When the (110) face of ZB indium monophosphide (8.4 Å thick film) is calculated with HSE06@PBE, the electron affinity χ is 3.80 eV. Experiment gives it an electron affinity of 4.38 eV (single crystal, (110) face, photoelectric threshold minus gap).
We ran r2SCAN on the (110) face of rock-salt burnt lime (Fm-3m, No. 225) (10.2 Å thick film) and found that its electron affinity χ is 1.09 eV. Experimentally, CaO (Fm-3m) has an electron affinity of 1 eV.
We ran HSE06@PBE on a sheet of Ga2TeSe (P63mc, No. 186) (N = 4 layers) (remark: doubtful) and found that its electron affinity χ is 3.57 eV.
We ran r2SCAN+D3(BJ) on a sheet of sudovikovite (platinum(IV) selenide) (N = 2 layers) and found that its electron affinity χ is 4.61 eV.
When the (11-20) face of AuCrO2 (R-3m, No. 166) (4.6 Å thick film) is calculated with PBE, the electron affinity χ is 4.27 eV.
We ran PBEsol on the (010) face of Ge5STe4 (Cm, No. 8) (4.1 Å thick film) and found that its electron affinity χ is 3.95 eV.
When a (11-20) film of InBP2 (about 7 Å thick (on the ordered crystal's own axes), with N for the outermost P) is calculated with PBEsol, the electron affinity χ is 4.12 eV.
We ran PBE0@PBE on the (110) face of silicon(IV) selenide (I-42d, No. 122) (10.0 Å thick film) and found that its electron affinity χ is 3.57 eV.
When a (110) film of dimagnesium plumbide (approximately 10 Å thick, with Sn on the outermost Pb sites) is calculated with r2SCAN, the electron affinity χ is 3.39 eV.
When the (11-20) face of Al3PAs2 (P3m1, No. 156) (8.0 Å thick film) is calculated with PBE+D3, the electron affinity χ is 4.25 eV.
When a sheet of skippenite (Bi2Se2Te) (R-3m) (2 layers) is calculated with r2SCAN+rVV10, the electron affinity χ is 4.76 eV.
We ran r2SCAN on the (001) surface of Cd2P3I (C2/c) (3.7 Å film) and found that its electron affinity χ is 3.47 eV.